According to r2SCAN+rVV10, monoclinic YTlCl4 (P2/c, monoclinic) has a net magnetic moment μ of 0.00 Bohr magnetons per atom.
At the DFT-r2SCAN level, monoclinic ordered Ba0.5Sr0.5F2 (P2_1/m, monoclinic) shows a net magnetic moment μ of 0.00 Bohr magnetons per atom.
According to DFT-r2SCAN, monoclinic CrCoSm2O6 (P2_1/c, monoclinic) (remark: 4f moments left out) has a net magnetic moment μ of 0.30 Bohr magnetons per atom.
According to DFT-r2SCAN, tetragonal CoZnSe2 (P-4m2, tetragonal) has a net magnetic moment μ of 0.00 Bohr magnetons per atom.
According to r2SCAN+rVV10, monoclinic CdBiTe2Br (C2/m, monoclinic) has a net magnetic moment μ of 0.00 Bohr magnetons per atom.
According to DFT-HSE06, rhombohedral BeSiF6 (R-3, rhombohedral) has a net magnetic moment μ of 0.00 Bohr magnetons per atom.
According to DFT-r2SCAN, tetragonal BiNi3 (I4/mmm, tetragonal) has a net magnetic moment μ of 0.00 Bohr magnetons per atom.
At the DFT-r2SCAN level, cubic TlNaCs2Br6 (Fm-3m, cubic) shows a net magnetic moment μ of 0.00 Bohr magnetons per atom.